Calculated properties

r²SCAN gives a Ru interstitial in normal spinel MgAl2O4 (remark: this charge state isn't settled) a nearest-neighbor Ru-O distance (charge state 0) of 2.06 angstrom.
DD-RSH-CAM gives a Ru interstitial in α-NbO2 (remark: this charge state isn't settled) a nearest-neighbor Ru-O distance (charge state +6) of 1.95 angstrom, a nearest-neighbor Ru-O distance (charge state +4) of 2.02 angstrom, a nearest-neighbor Ru-O distance (charge state +2) of 2.00 angstrom and a nearest-neighbor Ru-O distance (charge state 0) of 1.98 angstrom.